{"compound": "ZrO2", "space_group": "Pca21", "system": "interstitial Cu", "method": "r²SCAN with HSE06 band edges", "remark": "a lower state may be missing; the carriers may be the host's own; such peaks were too low in GaN", "Eem (radiative e⁻ capture, initial charge +2) [eV]": 2.36}
{"compound": "HfZrO₄", "space_group": "P-1, #2", "system": "arsenic interstitial defect (Asᵢ), chemically ordered alloy", "method": "r²SCAN with HSE06 band edges", "remark": "a lower state may be missing; such peaks were too low in GaN", "free-to-bound emission peak (radiative hole capture, initial q = -3) [eV]": 3.03}